With r²SCAN+rVV10, we obtain for the band of the symmetric Si-O stretch of OH bonded to Si (mixed with the Si-O stretch of OH bonded to Si; bend of OH bonded to Si; one mode per cell) at the reacting site before the step O-H* + SiMe3Cl → O-SiMe3* + HCl on OH-terminated amorphous SiO2 (4.1 OH nm⁻²) (lateral cell size 1.5 nm²) (remark: not checked against measurements; one small patch, and a learned potential made the glass) an IR band intensity per simulation cell (electric field along the surface normal) of 0.0 km/mol.